Computed values

Au3BiTe4 (space group C2/m) | DFT (LDA) | computed band gap 0.00 eV
Cs4Zn2SnSi (space group Amm2) | DFT-HSE06 | computed band gap 0.89 eV
alpha-molybdenum monoboride, -0.8% (100) biaxial strain | DFT-HSE06 | computed band gap 0.00 eV; vs experiment: unstrained MoB (α, I41/amd): band gap = 0 eV (metallic, no gap)
monoclinic HgPbS₂ (space group P2₁/m, No. 11), at the lattice parameters of PbSnS₂ | HISS+SOC | computed band gap 1.04 eV
tetragonal Co₃Ru₃MoTi (space group P-4m2, No. 115) | DFT (LDA) | computed band gap 0.00 eV
orthorhombic IrVHf₂O₈ (space group Cmm2, No. 35) | DFT-r2SCAN | computed band gap 0.22 eV
rhombohedral AlInN₂ (space group R-3m, No. 166), P = 6 GPa | r²SCAN0 | computed band gap 4.47 eV; vs experiment: Al0.5In0.5N (alloy, wurtzite, P63mc): optical gap = 2.56 eV (film, sputtered on sapphire, degenerate n-type 10^20-10^21 cm-3, Burstein-Moss shifted)
orthorhombic RuMo₃ (space group Immm, No. 71), at the lattice parameters of Nb₃Ru | DFT-HSE06 | computed band gap 0.00 eV; vs experiment: unstrained RuMo3 (A15, Pm-3n): band gap = 0 eV (a metal, no gap)
cubic K₂CsAs (space group Fm-3m, No. 225), at the lattice parameters of CsK₂Sb | HSEsol | computed band gap 0.87 eV
triclinic Pb₃PO₄F₃ (space group P1, No. 1) | DFT (LDA) | computed band gap 3.67 eV
CuBiHfS4 (space group Imma) | DSH | computed band gap 1.28 eV
rhombohedral NiVLa₂O₆ (space group R-3, No. 148) | HISS (remark: not the ground state; doubtful) | computed band gap 4.01 eV
B2 VFe, -3% biaxial strain in (001), no Poisson relaxation | DFT-r2SCAN (remark: doubtful) | computed band gap 0.00 eV
cubic AgCaSrAs (space group F-43m, No. 216) | mBJ | computed band gap 0.18 eV
cubic SnCuLa (space group F-43m, No. 216) | DFT-r2SCAN | computed band gap 0.00 eV
CoCuPd8 (space group Cmmm), at 3 GPa | DFT-HSE06 | computed band gap 0.00 eV